| Crystal | System | Method | Remark | r(O-C) [Å] | r(O-Sb) [Å] | H···A hydrogen-bond length (accepted from O) [Å] | Height relative to the topmost heavy atom of the surface before adsorption [Å] |
|---|---|---|---|---|---|---|---|
| SiO2(101) (α-cristobalite, single SiOH: 4.9 nm⁻²) | O atom (in C2H6OSSb; bonded to C and Sb; accepting an H bond from O) of the adsorbed product of the step O-Sb(OEt)2* + H2S → O-Sb(OEt)(SH)* + EtOH (earlier: Sb(OEt)3 binds at O-H and loses OEt as EtOH), coverage 0.61 × 10¹⁴ cm⁻² | r2SCAN+rVV10 | the product may have lower forms | 1.44 | 1.98 | 1.66 | 1.3 |